With HSE06+D3, we obtain for COSe (space group R3m, no. 160) (+4.5% biaxial (10$\bar{1}$0) strain at constant perpendicular cell length) a minimum optical phonon frequency ω$_{min}$ at the Γ point (imaginary modes negative) of 61.65 cm-1.